DFT results

Crystal & Symmetry & Case & Method & Remark & Result \\
\hline
zincblende GaN with 2.08% B cation substitution & - & stress-free, one quasi-random Ga47BN48 cell & r2SCAN+rVV10 & not checked against measurements & energy above the wurtzite phase 12.0 meV per formula unit \\
Al(CH3CH(CH2)CH3)(CH2CHCH2) adsorbed on Al/Ir-terminated IrAl(110) & - & - & rev-vdW-DF2 & this method missed its lab check & E$_{form}$ (ref. Al(s), CH$_4$(g), H$_2$(g)) 2.96 eV \\
the gas-phase dissociative electron attachment e⁻ + CFClI → CFCl⁻ + I & - & - & PBE0-D3(BJ)//ωB97X-D3(BJ) & not checked against measurements & E$_{th}$ (thermochemical, 0 K) 0.38 eV \\
YNiSi & Pnma & r2SCAN structure, axes b < a < c & LAK + Boltzmann transport with a constant mean free path & the same calculation in r2SCAN missed its lab check; so anisotropic that a polycrystal's value can lie far from the mean & apparent Hall density at T = 295 K based on the magnitude of the average R$_H$ 2.94 ×10²² cm⁻³; 295 K Hall mobility per nm of MFP 1.34 cm2/V·s \\